Calculated properties

r²SCAN+rVV10 gives I-covered Ge(100) at 9.4 I atoms/nm², starting from the clean p(2×2) buckled-dimer surface (simulation cell with a 1.28 nm² cross-section parallel to the surface) (remark: a rebuilt layer, which a real surface needn't reach; this method missed its lab check on level shifts) a VBM of the upper half of the slab vs. vacuum of -6.08 eV and a local LUMO energy in the slab's upper half (vacuum level as zero) of -4.99 eV.